{"formula": "orthorhombic WTiMo2Te8", "sg": "Pmm2, no. 25", "case": "+1.5% uniaxial strain along [100]", "xc": "rev-vdW-DF2", "longest distance from Ti to its first shell of neighbours [Å]": 2.792, "mean transverse strain [%]": -0.442}
{"formula": "monoclinic ZrTi4N5", "sg": "C2/m, no. 12", "case": "-1% uniaxial strain along [010]", "xc": "PBEsol", "longest distance from Ti to its first shell of neighbours [Å]": 2.208, "mean transverse strain [%]": 0.250}
{"formula": "orthorhombic ZrTi3Si8", "sg": "Amm2, no. 38", "case": "-0.8% uniaxial strain along [010]", "xc": "r2SCAN", "longest distance from Ti to its first shell of neighbours [Å]": 2.954, "mean transverse strain [%]": 0.219}
{"formula": "monoclinic Ti3CuAl2", "sg": "P2/m, no. 10", "case": "+2% biaxial strain in the (001) plane", "xc": "PBE", "longest distance from Ti to its first shell of neighbours [Å]": 2.918, "strain normal to the (001) plane [%]": -1.396}
{"formula": "Ti2SiO6", "sg": "C2", "case": "-1% uniaxial strain along [001]", "xc": "PBEsol", "longest distance from Ti to its first shell of neighbours [Å]": 1.815}
{"formula": "orthorhombic TiSi", "sg": "Cmmm, no. 65", "case": "+0.75% biaxial strain in the (001) plane", "xc": "PBEsol", "longest distance from Ti to its first shell of neighbours [Å]": 2.796, "strain normal to the (001) plane [%]": -0.596}
{"formula": "orthorhombic HfTiSi2", "sg": "Pmn21, no. 31", "case": "-1.5% biaxial strain in the (001) plane", "xc": "PBE", "longest distance from Ti to its first shell of neighbours [Å]": 2.781, "strain normal to the (001) plane [%]": 0.813}
{"formula": "monoclinic HfZr2TiO8", "sg": "Cm, no. 8", "case": "-0.75% biaxial strain in the (010) plane", "xc": "r2SCAN", "longest distance from Ti to its first shell of neighbours [Å]": 2.024, "strain normal to the (010) plane [%]": 0.564}
{"formula": "orthorhombic Fe2TiO5", "sg": "Cmc21, no. 36", "xc": "PBE", "longest distance from Ti to its first shell of neighbours [Å]": 2.099}
{"formula": "monoclinic TaTiRe2", "sg": "P2/m, no. 10", "case": "-0.5% biaxial strain in the (001) plane", "xc": "PBE", "longest distance from Ti to its first shell of neighbours [Å]": 2.789, "strain normal to the (001) plane [%]": 0.525}
{"formula": "monoclinic Ti2W2Cu", "sg": "Cm, no. 8", "case": "+2% uniaxial strain along [010]", "xc": "PBEsol", "longest distance from Ti to its first shell of neighbours [Å]": 3.299, "mean transverse strain [%]": -0.846}
{"formula": "orthorhombic TiNbO4", "sg": "Pca21, no. 29", "case": "-2.4% biaxial strain in the (100) plane", "xc": "PBE", "longest distance from Ti to its first shell of neighbours [Å]": 2.164, "strain normal to the (100) plane [%]": 2.788}
{"formula": "monoclinic HfTiO4", "sg": "C2/m, no. 12", "case": "+3% uniaxial strain along [010]", "xc": "PBEsol", "longest distance from Ti to its first shell of neighbours [Å]": 2.184, "mean transverse strain [%]": -0.827}
{"formula": "TiO2(B)", "sg": "C2/m", "case": "-1.5% biaxial strain in the (001) plane", "xc": "LDA", "longest distance from Ti to its first shell of neighbours [Å]": 2.110, "strain normal to the (001) plane [%]": 1.206}
{"formula": "monoclinic Ti2GeSi3", "sg": "P2/c, no. 13", "case": "+1% biaxial strain in the (001) plane", "xc": "PBEsol", "longest distance from Ti to its first shell of neighbours [Å]": 3.263, "strain normal to the (001) plane [%]": -0.245}
{"formula": "monoclinic Hf2TiIrSi4", "sg": "Pm, no. 6", "case": "-2.25% uniaxial strain along [010]", "xc": "r2SCAN", "longest distance from Ti to its first shell of neighbours [Å]": 2.837, "mean transverse strain [%]": 1.020}
{"formula": "monoclinic HfZrTi2O8", "sg": "Pm, no. 6", "case": "+1.5% uniaxial strain along [010]", "xc": "PBEsol", "longest distance from Ti to its first shell of neighbours [Å]": 1.996, "mean transverse strain [%]": -0.162}
{"formula": "orthorhombic HfTaTi2Si4", "sg": "Pmm2, no. 25", "case": "at 6 GPa", "xc": "PBE", "longest distance from Ti to its first shell of neighbours [Å]": 2.868, "change in volume [%]": -4.542}
{"formula": "orthorhombic TiPdSi2", "sg": "Pmn21, no. 31", "case": "-4.5% biaxial strain in the (001) plane", "xc": "PBE", "longest distance from Ti to its first shell of neighbours [Å]": 3.404, "strain normal to the (001) plane [%]": 4.986}
{"formula": "Ti4CN3", "sg": "Cmmm", "case": "-2% biaxial strain in the (001) plane", "xc": "r2SCAN", "longest distance from Ti to its first shell of neighbours [Å]": 2.132, "strain normal to the (001) plane [%]": 1.187}
{"formula": "orthorhombic HfZrTiN3", "sg": "Imm2, no. 44", "case": "+1.6% biaxial strain in the (001) plane", "xc": "PBE", "longest distance from Ti to its first shell of neighbours [Å]": 2.276, "strain normal to the (001) plane [%]": -1.065}
{"formula": "HfTi3O8", "sg": "Immm", "case": "+1.2% biaxial strain in the (001) plane", "xc": "r2SCAN", "longest distance from Ti to its first shell of neighbours [Å]": 2.027, "strain normal to the (001) plane [%]": -0.403}
{"formula": "orthorhombic ZrTiNbN3", "sg": "Imm2, no. 44", "case": "-0.8% biaxial strain in the (001) plane", "xc": "PBEsol", "longest distance from Ti to its first shell of neighbours [Å]": 2.180, "strain normal to the (001) plane [%]": 0.656}
{"formula": "TiTa4VC4", "sg": "C2/m", "case": "+2% biaxial strain in the (001) plane", "xc": "PBEsol", "longest distance from Ti to its first shell of neighbours [Å]": 2.197, "strain normal to the (001) plane [%]": -1.172}